[RPBE on r2SCAN+rVV10 geometries] single Na atom on freestanding graphene containing a C monovacancy at 2% biaxial tension (remark: the same calculation in r2SCAN+rVV10 missed its lab check): relative energy of the deepest site (zero: adatom on pristine sheet) = -1.07 eV